r²SCAN run on tetragonal Sr4Ag2N [I4/mmm] finished: Drude plasma frequency = 2.69 eV, r.m.s. Fermi speed = 4.42 ×10⁵ m/s, bulk resistivity × electron mean free path = 32.7 ×10⁻¹⁶ Ω m², minimum plasma energy ħω_p = 2.45 eV, maximum plasma frequency = 2.80 eV, ρλ along the most favorable axis = 31.6 ×10⁻¹⁶ Ω m²